{"formula": "Hg3Y", "sg": "P6_3/mmc, hexagonal", "case": "Ag on the Hg site (AgHg), 1 of 18 replaced", "xc": "r2SCAN+SOC", "remark": "doubtful: it includes the strain energy of another functional's geometry", "substitutional energy [eV]": 0.23}